Cs₃NaHg₂H₈ (cesium sodium mercury hydride) in P3̄m1, #164 | DFT-r2SCAN | occupation n_5p per Cs atom 6.0 | occupied Cs 5p band center relative to the valence band maximum -7.59 eV | occupation n_5d per Hg atom 9.9 | occupied Hg 5d band center relative to the valence band maximum -5.62 eV | occupation n_1s per H atom 1.5 | occupied H 1s band center relative to the valence band maximum -1.54 eV
ZrFe6Ge4 in R-3m | DFT-r2SCAN | occupation n_4p per Ge atom 3.2 | occupied Ge 4p band centre relative to E_F -4.26 eV
BaPtV₂O₈ (barium platinum vanadium oxide) in C2/m, #12 | r2SCAN shifted to the HSE06 gap | n (λ = 589 nm, E at 40° to c) 2.17 | real part of the refractive index for E ∥ b at 589 nm 2.20 | index of refraction at 589 nm along a principal axis tilted 44° from a 2.23
Zr₂IrAs (zirconium iridium arsenide) in P2₁/m, #11 | DFT-r2SCAN | CIE L* 74 | CIELAB a* 1 | CIELAB yellow-blue coordinate b* 1 | colour coordinate C* (CIELAB) 1
GaGeSe₃ in P3̄1m, #162 | r2SCAN+rVV10 | B_0 36 GPa
CdVCl₄ (cadmium vanadium chloride) in C2/m, #12 | r2SCAN+U+rVV10 | net magnetic moment μ 0.00 μB/atom
Ba₂LuInSe₅ (barium lutetium indium selenide) in Cmc2₁, #36 | r2SCAN+rVV10 shifted to the HSE06 gap | RI at 589 nm (along a) 2.73 | real part of the refractive index for E ∥ b at 589 nm 2.68 | refractive index along the c axis at 589 nm 2.71
Ag₂HgGeTe₂S₂ in C2, #5 | DFT-HSE06 | theoretical energy band gap 0.86 eV
C₇H₁₃InO₂ in P1̄, #2 | r2SCAN+rVV10 | mean Bader effective charge Q_B of In 1.51 e | mean Bader effective charge Q_B of H 0.03 e | mean Bader effective charge Q_B of C 0.09 e | mean Bader effective charge Q_B of O -1.26 e
Rb₃PbCe₂S₆ (rubidium lead cerium sulfide) in C2/m, #12 | r2SCAN+rVV10 | volume dependence of the magnetic moment, ∂ln m/∂ln V 0.31 | bulk modulus under hydrostatic loading 42.4 GPa
Sr₃TiNb₄O₁₅ (strontium titanium niobium oxide) in Pc, #7 | DFT-r2SCAN | volume 13.4 Å3/atom
KNa2ZnF5 in Immm | DFT-r2SCAN | hole effective mass along [100] 0.80 m_0 | m_h* along b 8.6 m_0